Crystal & Symmetry & System & Theory & Remark & Result & measured \\
\hline
TiSi2-type titanium digermanide(0 1 0) surface & - & 10.7 Å slab & rSCAN & - & work function Φ 4.75 eV & - \\
ordered In$_{0.5}$Al$_{0.5}$P$_{0.5}$As$_{0.5}$(11-20) surface & P3m1, no. 156 & 10.3 Å slab & rev-vdW-DF2 & - & E$_{vac}$ − E$_{VBM}$ 5.27 eV & - \\
K2TeO3 & P-3 & - & SCAN & - & formation energy -1.70 eV atom⁻¹ & - \\
N-melilite La$_{2}$Si$_{3}$N$_{4}$O$_{3}$(1 0 0) surface & - & 7.8 Å slab & WC & - & E$_{vac}$ − E$_{VBM}$ 3.87 eV & - \\
ordered PbSe$_{0.25}$S$_{0.75}$ & Pm-3m, no. 221 & - & r2SCAN & - & isotropic shear modulus μ (Hill approximation) 30.77 GPa; Hill-averaged Young's modulus 77.93 GPa; energy of mixing ΔE$_{mix}$ (reference states: PbSe and PbS, both in space group Fm-3m) 10.01 meV per atom; Poisson's ratio (Voigt–Reuss–Hill average) 0.266; polycrystalline longitudinal sound velocity 3.567 km/s; polycrystalline transverse sound velocity 2.013 km/s & - \\
Mo1 Se2 Ta1 Te2 & P-6m2, no. 187 & substitutional Cl impurity at the Te site, 1 of 8 replaced & rev-vdW-DF2 & - & ΔE$_{sub}$ -0.76 eV & - \\
zinc-blende gallium antimonide(1 1 0) surface & - & 8.6 Å slab & r2SCAN & doubtful: it includes the strain energy of another functional's geometry & surface energy per unit area 0.56 J/m² & - \\
Fe1 P1 Te3 & - & neutral P on the Te site in a sheet, 30-atom supercell, referenced to the pure elements & PET-OMat-S (machine-learned potential) & - & defect formation enthalpy ΔH$_{f}$ -0.06 eV & - \\
Zn3SSe2 & P3m1 & neutral Zn vacancy (next to 1 S and 3 Se), 24-atom cell & PBE & doubtful: the moment doesn't fit the electron count, so bands are partly filled on this k-mesh & M$_{tot}$ per cell 0.778 Bohr magnetons; maximum local spin moment 0.161 Bohr magnetons & - \\
B20 nickel monosilicide & P2$_{1}$3, no. 198 & - & PBE & - & lattice parameter along the a axis 4.518 Å; calculated density 6.248 g/cc; average distance from each atom to its closest neighbor 2.366 Å; shortest interatomic distance 2.366 Å & NiSi (orthorhombic, Pnma): density 5.92 g/cm³ (theoretical density) \\
aluminum arsenide (AlAs) & - & (110)-oriented film, thickness ~8 Å, P replacing the outermost As atoms & HSE06 & - & theoretical E$_{g}$ 1.92 eV & - \\
Hf2Te3Se & P3m1 & - & MACE-MPA-0 (machine-learned potential) & doubtful: it includes the strain energy of another functional's geometry & energy of mixing ΔE$_{mix}$ (reference states: HfSe$_{2}$ and HfTe$_{2}$, both in space group P-3m1) 7.335 meV per atom & - \\
In2NbVO6 & R-3 & - & LDA & doubtful: it includes the strain energy of another functional's geometry & energy of mixing ΔE$_{mix}$ (reference states: InVO$_{3}$ and InNbO$_{3}$, both in space group R3c) 50.79 meV per atom & - \\
tin disulfide (SnS$_{2}$) & I-42d, no. 122 & (1 1 0) surface plane, 12.2 Å slab & PBEsol & - & average distance from each atom to its closest neighbor 2.362 Å; film thickness measured between the outermost atomic centers 11.59 Å; shortest interatomic distance 2.212 Å & - \\
Zr2SiGe & Pmn21 & - & PBEsol & - & lowest optical-branch frequency at the BZ center (negative for an imaginary mode) 124.5 cm-1 & - \\
Sc4AlCu3 & Im-3m & - & PBEsol & doubtful: it includes the strain energy of another functional's geometry & energy of mixing ΔE$_{mix}$ (reference states: ScCu and ScAl, both in space group Pm-3m) 25.21 meV per atom & - \\